DFT results

compound	space group	functional	result
SrGeSeO6	No. 149	r²SCAN	distance to the next valence band 0.03 eV
LuBiO3	No. 148	r²SCAN	mean Bader basin volume (Lu) 12.5 Å³; mean Bader basin volume (Bi) 18.9 Å³; mean Bader basin volume (O) 14.3 Å³